AgBa2P (R-3m) was studied in r2SCAN+rVV10, where its mean Bader charge (Ba) equals 1.31 e, its mean Bader charge (Ag) equals -0.78 e and its mean Bader charge (P) equals -1.83 e.

Within r2SCAN meta-GGA, Cr6ScSi6 (P6/mmm) is found to have a resistivity times mean free path along worst axis of 15.5 ×10⁻¹⁶ Ω m².

Within r2SCAN meta-GGA, RaLiPO4 (P31c) is found to have a nearest neighbours (P–O) of 1.54 Å, a nearest neighbours (Li–O) of 1.92 Å and a nearest neighbours (Ra–O) of 2.85 Å.

Within r2SCAN meta-GGA, RuYSb2 (P4/nmm) is found to have a shear modulus of 48.9 GPa, a Young's modulus of 124 GPa, a Poisson ratio of 0.26, a density of 7.81 g/cm³, a hydrostatic bulk modulus of 86.2 GPa and a universal anisotropy index of 0.22.

C19H16BrP (P21) was studied in r2SCAN+rVV10, where its mean Bader basin volume (C) equals 10.6 Å³, its mean Bader basin volume (H) equals 6.8 Å³, its mean Bader basin volume (P) equals 18.6 Å³ and its mean Bader basin volume (Br) equals 32.7 Å³.

Within r2SCAN meta-GGA, CoMnTiSi (F-43m) is found to have an electron density of states mass of 4.9 m_e, an effective density of conduction states at 300 K of 2.8e+20 per cm³, a distance to the next conduction band of 0.00 eV, a hole mass of 0.73 m_e, a hole density of states mass of 1.4 m_e and an effective density of valence states at 300 K of 4.1e+19 per cm³.

Sc11Pd4In9 (Cmmm) was studied in r2SCAN meta-GGA, where its magnetic moment equals 0.03 μB/atom.

C2H2CuN3 (P-1) was studied in r2SCAN+rVV10 shifted to the HSE06 gap, where its refractive index at 589 nm (at 40° from a) equals 1.69, its refractive index at 589 nm (at 20° from c) equals 2.03 and its refractive index at 589 nm (at 50° from a) equals 2.04.

Within r2SCAN meta-GGA, Mo3Ta5 (P2/m) is found to have a resistivity times mean free path along worst axis of 10.2 ×10⁻¹⁶ Ω m².

Within r2SCAN meta-GGA, InPt2RhY3Ge2 (Amm2) is found to have an elastic constant (C44) of 52.4 GPa, an elastic constant (C55) of 59.9 GPa and an elastic constant (C66) of 61.9 GPa.

usovite-type Fe2CoCaBa2F14 was studied in r2SCAN+U, where its mean Bader charge (Ba) equals 1.77 e, its mean Bader charge (Ca) equals 1.70 e, its mean Bader charge (Co) equals 1.56 e, its mean Bader charge (Fe) equals 2.12 e and its mean Bader charge (F) equals -0.79 e.

ZrSi2O6 (C2/c) was studied in r2SCAN meta-GGA, where its distance to the next valence band equals 0.01 eV.

Within r2SCAN meta-GGA, Sr2YPd4Sn3 (P-4m2) is found to have a states at the Fermi level per eV per atom of its element (Sr 4d) of 0.43, a states at the Fermi level per eV per atom of its element (Y 4d) of 0.57, a states at the Fermi level per eV per atom of its element (Pd 4d) of 0.21, a states at the Fermi level per eV per atom of its element (Sn 5s) of 0.040 and a states at the Fermi level per eV per atom of its element (Sn 5p) of 0.55.

Y3TiO8H3 (P21/m) was studied in r2SCAN meta-GGA, where its formation energy equals -2.99 eV/atom.

Within r2SCAN meta-GGA, CoFe2Ti3 (P4/mmm) is found to have a plasma frequency of 4.39 eV, a rms Fermi velocity of 4.62 ×10⁵ m/s, a resistivity times mean free path of 12.5 ×10⁻¹⁶ Ω m², a lowest plasma frequency of 4.33 eV, a highest plasma frequency of 4.51 eV and a resistivity times mean free path along best axis of 12.4 ×10⁻¹⁶ Ω m².

Within r2SCAN+U, TaFeZn2O6 (P21/m) is found to have a magnetic moment of 0.00 μB/atom.

Within r2SCAN meta-GGA, VAg3S4 (Pmn21) is found to have a bulk modulus of 58 GPa.

Within r2SCAN+U+rVV10, Cr3K4Cl10 (I4/mmm) is found to have a states at the Fermi level per eV per atom of its element (Cr 3d) of 0.52 and a states at the Fermi level per eV per atom of its element (Cl 3p) of 0.042.

Within r2SCAN meta-GGA, InAu2Y (P63/mmc) is found to have an interband ε2 (3 eV) of 11 and an interband ε2 (5 eV) of 7.4.

Fe3Au4 (I4/mmm) was studied in r2SCAN meta-GGA, where its states at Fermi level with spin-orbit coupling equals 0.64 per eV per atom.

Within r2SCAN shifted to the HSE06 gap, bixbyite Al2O3 is found to have a refractive index at long wavelengths of 1.70, an electronic permittivity of 2.91, a refractive index at 589 nm of 1.72, a Abbe number of 87, an onset of direct absorption at 1 per μm of 7.36 eV and a calculated onset above band gap of 0.04 eV. In the lab, Al2O3 (phase not stated) shows a refractive index of 1.76 (at 760 nm) and an electronic permittivity of 3.1 (square of refractive index).

Y2Sr3Ge3O12 (Ia-3d) was studied in r2SCAN meta-GGA, where its electron density of states mass equals 0.42 m_e, its effective density of conduction states at 300 K equals 6.9e+18 per cm³, its distance to the next conduction band equals 1.63 eV, its hole mass equals 4.2 m_e, its hole density of states mass equals 6.9 m_e and its effective density of valence states at 300 K equals 4.6e+20 per cm³.

AgPd5As (P4/mmm) was studied in r2SCAN meta-GGA, where its resistivity times mean free path along worst axis equals 13.9 ×10⁻¹⁶ Ω m².

Within r2SCAN meta-GGA, NiHf6Sb2 (P-62m) is found to have a width of hyperbolic range of 0.10 eV and a mean interband ε2 from 800 to 2500 nm of 29.

BiCoLa4 (C2/c) was studied in r2SCAN meta-GGA, where its mean interband ε2 from 800 to 2500 nm equals 34.

Within r2SCAN meta-GGA, SnGa3Ni2La2 (Cmmm) is found to have a unscreened plasma energy of free electrons of 4.09 eV, a least unscreened plasma energy over polarisations of 1.69 eV, a lowest plasmon of 12.95 eV, a plasmonic quality −ε1/ε2 at 633 nm of 0.07, a sunlight absorbed by an opaque piece of 45 % and a daylight through a 10 nm film of 33 %.

Within r2SCAN meta-GGA, c-ZrO2 is found to have a shear modulus of 116 GPa, a Young's modulus of 302 GPa, a Poisson ratio of 0.30, a density of 6.21 g/cm³, a hydrostatic bulk modulus of 257 GPa and a universal anisotropy index of 1.9. In the lab, ZrO2 (Fm-3m) shows a Young's modulus of 210 GPa (cubic), a Poisson's ratio of 0.31 (cubic, 298 K) and a density of 5.89 g/cm³ (cubic, single crystal, synthetic gem cubic zirconia). In the lab, ZrO2 (baddeleyite, P21/c) shows a shear modulus of 97 GPa. In the lab, ZrO2 (cubic, Fm-3m) shows a bulk modulus of 239 GPa (film, nanostructure, nanocrystalline, 5-10 nm grains, stabilizer-free, derived from indentation, nanoindentation).

In6Ag5 (C2/m) was studied in r2SCAN meta-GGA, where its colour CIELAB (L*) equals 92, its colour CIELAB (a*) equals 2, its colour CIELAB (b*) equals 1 and its colour CIELAB (C*) equals 2.

NiTl3K3F8 (R-3m) was studied in r2SCAN+U, where its magnetic moment equals 0.13 μB/atom.

Within r2SCAN meta-GGA, OsZr2Si2 (P4/mbm) is found to have an absorption of a small sphere in water (400 to 700 nm) of 11 μm²/μm³ and an absorption of a small sphere in water (700 to 1350 nm) of 3.2 μm²/μm³.

TcKRb2O4 (I-4) was studied in r2SCAN meta-GGA, where its calculated band gap equals 1.08 eV.

Sn2Ca4N (I41/amd) was studied in r2SCAN meta-GGA, where its permittivity at 633 nm (ε1) equals 11 and its permittivity at 633 nm (ε2) equals 16.